DFT results

CaHf$_{2}$Ir$_{3}$ (001) (space group P4/mmm, no. 123)
functional: the study of adsorption in HSE06+D4 (starting from r2SCAN's structures)
ΔE$_{ads}$(CO) at the HSE06-D4 level: -1.36 eV